[r2SCAN] Ga on Hf's site near the interface of amorphous HfO2 on amorphous InGaZn4O7, 1.2 Å into the amorphous HfO2 from interface 2, at a site bonded to 6 O (remark: one site in one model; shallow levels aren't counted): most stable defect charge state with the Fermi energy at the amorphous InGaZn4O7 valence-band edge = 0.00 e, defect charge state with the Fermi level at the conduction band edge of amorphous InGaZn4O7 = -1 e